When the Na2S5 (110)/InGaO3 (0001) interface is calculated with r2SCAN+rVV10, the work of separation is 0.59 J/m², the shortest distance across is 2.27 Å and the interface dipole is -0.24 eV.

When a PtTeSe/Mo0.75W0.25Te2 van der Waals heterostructure is calculated with HSE06 with r2SCAN's spin-orbit shift, the computed lower sheet's gap is 1.328 eV and the computed upper sheet's gap is 1.131 eV.

We ran r2SCAN+rVV10 on a film of Ni (001) on In2O3 (11−20) (corundum structure) and found that its spacing is 1.29 Å.

When the LiCoO2 (10-14)/c-BN (110) interface is calculated with r2SCAN+rVV10, the work of separation is 1.11 J/m², the shortest distance across is 1.50 Å and the interface dipole is -1.43 eV.